Computed values

We ran r2SCAN+rVV10 on Bi2Cl6F3Tl3 [P321, No. 150] and found that its magnitude of CQ(Cl) is 16.8 MHz, its maximum chlorine nuclear quadrupole resonance (NQR) frequency is 8.55 MHz, its electric field gradient Vzz at F is 6.47 ×10²¹ V/m² and its EFG asymmetry parameter η at the F site is 0.35.

We ran r2SCAN+U on Na2CoF4 [Pbam] and found that its formation enthalpy is -2.7 eV per atom.

We ran r2SCAN+U on GaMn2O4 [P4_122, No. 91] and found that its effective mass of holes in the a–b plane is 46 m_0 and its mh* along c is 7.6 m_0.

When GdRh5 [P6/mmm] is calculated with r2SCAN, the Re εr at 633 nm wavelength is -13 and the ε″(633 nm) is 23.

When KTbP2O7·2H2O [P2_1/c, No. 14] is calculated with r2SCAN, the me* (3° from c*) is 0.55 m_0, the electron effective mass in a direction tilted 3 degrees from the a axis is 0.56 m_0 and the electron effective mass me* along the b direction is 0.57 m_0.

We ran r2SCAN on Pd2Pt2Au3 [C2/m] and found that its Pd 4d orbital occupancy per atom is 9.3, its centroid of the occupied Pd 4d PDOS (EF = 0) is -2.35 eV, its Pt 5d orbital occupancy per atom is 9.0, its centroid of the occupied Pt 5d PDOS (EF = 0) is -2.74 eV, its Au 5d orbital occupancy per atom is 9.7 and its centroid of the occupied Au 5d PDOS (EF = 0) is -4.09 eV.

When GaIn2Ti3 [Cmmm, No. 65] is calculated with r2SCAN, the Ti 3d orbital occupancy per atom is 2.9, the centroid of the occupied Ti 3d PDOS (EF = 0) is -1.33 eV, the In 5s orbital occupancy per atom is 1.1, the centroid of the occupied In 5s PDOS (EF = 0) is -6.36 eV, the In 5p orbital occupancy per atom is 2.4 and the centroid of the occupied In 5p PDOS (EF = 0) is -3.22 eV.

When Ga2In2Sn [P4/mbm, No. 127] is calculated with r2SCAN, the formation enthalpy is 0.1 eV per atom.

We ran r2SCAN on ordered YCu2Sn0.5Ge1.5 [P-4m2, No. 115] and found that its interband imaginary permittivity ε″ at 3 eV is 14 and its interband imaginary permittivity ε″ at 5 eV is 8.7.

We ran r2SCAN on B2NbNi [Pnma, No. 62] and found that its NN B–B separation is 1.74 Å, its NN Ni–B separation is 2.05 Å and its NN Nb–B separation is 2.42 Å.

When Bi2LaLi [P4/nmm, No. 129] is calculated with r2SCAN+rVV10, the NN Li–Bi separation is 2.86 Å, the NN Bi–Bi separation is 3.18 Å and the NN La–Bi separation is 3.37 Å.

We ran r2SCAN + spin-orbit coupling on Fe3V2Zn [P4/mmm, No. 123] and found that its orbital moment of V for c-axis magnetisation is -0.019 Bohr magnetons and its V orbital moment for magnetization along the a axis is -0.022 Bohr magnetons.

We ran r2SCAN on AgSn2Zr [P4/nmm, No. 129] and found that its mean Bader atomic volume of zirconium is 16.7 Å³, its mean Bader atomic volume of silver is 19.6 Å³ and its mean Bader atomic volume of tin is 25.0 Å³.

When K2HgSnTe2Se2 [Fmm2] is calculated with r2SCAN+rVV10, the energy separation between the two highest valence bands is 0.20 eV.

When EuMnOTe2 [C2/m, No. 12] is calculated with r2SCAN, the formation enthalpy is -1.6 eV per atom.

When F2LiO2Os [P2_1/c, No. 14] is calculated with r2SCAN, the conduction-band density-of-states effective mass is 9.2 m_0, the NC (300 K) is 7e+20 cm⁻³, the energy of the next same-spin conduction band above the lowest conduction band is 0.00 eV, the hole effective mass mh* is 2.6 m_0, the valence band DOS mass is 12 m_0 and the Nv at 300 K is 1e+21 cm⁻³.

We ran r2SCAN on AsGeNi6 [P4/mmm, No. 123] and found that its elastic modulus c11 is 305 GPa, its elastic modulus c12 is 163 GPa, its elastic modulus c13 is 161 GPa, its elastic modulus c33 is 305 GPa, its elastic modulus c44 is 96.8 GPa and its elastic modulus c66 is 99.1 GPa.

When Hg2O5Re [P-1, No. 2] is calculated with r2SCAN+rVV10, the elastic modulus c11 is 44.8 GPa, the elastic modulus c12 is 22.7 GPa, the elastic modulus c13 is 27.3 GPa, the elastic modulus c22 is 47.3 GPa, the elastic modulus c23 is 34.4 GPa and the elastic modulus c33 is 65.6 GPa.

We ran r2SCAN on ScHfZrAl [Pmmm] and found that its electric field gradient Vzz at Al is -0.25 ×10²¹ V/m², its EFG asymmetry parameter η at the Al site is 0.47, its magnitude of CQ(Al) is 0.872 MHz and its maximum aluminum nuclear quadrupole resonance (NQR) frequency is 0.252 MHz.

We ran r2SCAN+rVV10 on BaBi4Mg5 [P-3m1, No. 164] and found that its NN Mg–Bi separation is 2.92 Å and its NN Ba–Bi separation is 3.53 Å.

When ordered Cs3AuI0.5Br1.5 [C2/m, No. 12] is calculated with r2SCAN+rVV10, the Br 4p orbital occupancy per atom is 5.8 and the centroid of the occupied Br 4p PDOS (E_VBM = 0) is -1.36 eV.

When Hf4Mn2In5 [P2/m] is calculated with r2SCAN, the bare plasma frequency ωpl is 3.27 eV, the root-mean-square Fermi velocity is 4.29 ×10⁵ m/s, the electrical resistivity times electron MFP is 21.6 ×10⁻¹⁶ Ω m², the minimum plasma frequency is 2.21 eV, the largest principal value of ωp is 4.59 eV and the ρλ product along the best axis is 12.0 ×10⁻¹⁶ Ω m².

We ran r2SCAN+rVV10 on NiP2S6 [C2] and found that its NN P–S separation is 2.03 Å and its NN Ni–S separation is 2.32 Å.

We ran r2SCAN on Ca4MnN4 [Pnma] and found that its formation enthalpy is -1.0 eV per atom.